Simulation summary

## α-cristobalite SiO2(101) with 4.9 single silanols per nm², gain peak (mostly the O-H stretch of weakly hydrogen-bonded OH bonded to Si) in the infrared difference spectrum (after less before, reacting groups only, field normal to the surface, 20 cm-1 line width) of the step O-SiMe3* + GaMe3 → O-GaMe2* + SiMe4 (earlier: SiMe3(NMe2) binds at O-H and loses NMe2 as HNMe2), 1.6 nm² cell
r²SCAN+rVV10 results
remark: such values missed their lab check in r2SCAN+rVV10; the product may have lower forms
harm. freq.: 3646 cm-1